First-principles data

formula, space group, system, theory, remark, result
Ba8SrAu4TaO16, P1, -, r²SCAN, -, theoretical electronic band gap 0.5 eV
GaAl15Sb16O48, R3, -, HSE, -, theoretical electronic band gap 3.9 eV
monoclinic Co2AuTe4, C2/m, -, r2SCAN+rVV10, -, atomic volume 22 Å3/atom
orthorhombic HfZr2N4, Pnma, -, r²SCAN, -, calculated density 8.25 g/cm³; E_compound − E_competing phases 78 meV/atom; cohesive energy per atom 7.02 eV per atom
triclinic Bi7AlTi16O44, P1, -, r2SCANh, -, net spin moment 0.0 μB per atom
beta-calcium pentafluoroaluminate, -, -, r²SCAN, -, ΔHf -4.0 eV per atom
(0001) rhombohedral Pt3S4 surface, R-3m, -, r2SCAN+rVV10, -, surface formation energy 0.3 J m-2
triclinic Gd3ScMo6O24, P1, -, r²SCAN, -, calculated density 5.38 g/cm³; E_compound − E_competing phases 20 meV/atom; cohesive energy per atom 6.14 eV per atom
Ti4Zn2O, C2/m, (100) surface, GGA-PBEsol, -, work function Φ 4.2 eV
rhombohedral Ba3Ta2O8, R-3m, -, HSE, -, atomic volume 18 Å3/atom
tetragonal Mn5Pd15B, P4/mmm, -, r²SCAN, the magnetic order is undecided, net spin moment 1.1 μB per atom
Cu2HgGeTe2S2, Fmm2, "neutral Cu vacancy, Cu-rich", r²SCAN, -, E_f 0.3 eV